Simulation summary

Q: What does HSE06 give for calcium replacing zirconium (Ca_Zr) in t-ZrO2 (on 1 of 16 sublattice sites) (remark: doubtful: it includes the strain energy of another functional's geometry)?
A: The substitutional energy is 8.82 eV.

Task: estimate the PBEsol result for the (110) surface of TiRu2Si (space group Fm-3m) (6.3 Å film).
Answer: workfunction 4.50 eV